First-principles data

compound, symmetry, functional, result
Sc3P, Pnma, r2SCAN, volume per atom 20.6 Å³/atom
RbKO, P4/nmm, r2SCAN, net magnetic moment μ 0.00 Bohr magnetons per atom
ThNCl, P4/nmm, "r²SCAN, of the electrons alone, at long wavelengths", refractive index anisotropy (Δn) 0.182; index of refraction 2.342
CsGaCr2O8, C2/m, HSE06, theoretical E_gap 3.78 eV
LaAu3In4, P4/mmm, r2SCAN, net magnetic moment μ 0.00 Bohr magnetons per atom
HfTiH3, Cmmm, r2SCAN, formation energy from the elements -0.49 eV atom⁻¹
BaSrTiO4, I4mm, HSE06, theoretical E_gap 3.44 eV
antimony sulfobromide, Pmmn, r²SCAN+D4, formation energy from the elements -0.41 eV atom⁻¹
CsBa2Au3, P-3m1, PBE, net magnetic moment μ 0.00 Bohr magnetons per atom
Tl2ICl, Fm-3m, HSE06, theoretical minimum direct band gap 2.26 eV
NaTaN2, R-3m, "r²SCAN+rVV10 with independent particles and HSE06's gap, at long wavelengths", zero-frequency birefringence at the independent-particle level 0.591; n(0) (IPA) 2.72
KSbCl2F2, C2/c, r²SCAN+rVV10, net magnetic moment μ 0.00 Bohr magnetons per atom